Simulation summary

| compound | case | functional | remark | initial-state Bader charge of Ru (no core hole) [e] | Bader charge on Ru in the core-hole state, including the charge of the hole [e] |
|---|---|---|---|---|---|
| clean RuAl(110) | surface Ru atom (bonded to 6 Al and 4 Ru, and to Ti and I of the adsorbate; 0.1 Å above the adsorbate-free surface's top heavy atom; one of 2 alike) beside reacted TiI4 (split into I3Ti (on Al and Ru) and I (on Al and Ru)), surface coverage 1.00 nm⁻² | r²SCAN on r²SCAN+rVV10 geometries | other products may be lower | -1.70 | -1.55 |
| pristine Ru(0001) | surface Ru atom (bonded to 9 Ru, and to C of the adsorbate; level with the adsorbate-free surface's top heavy atom) beside the adsorbed product of the step aniline → NHPh* + H* (aniline dissociates at a bond to H), surface coverage 0.99 nm⁻² | r²SCAN on r²SCAN+rVV10 geometries | the product may have lower forms | 0.10 | -0.20 |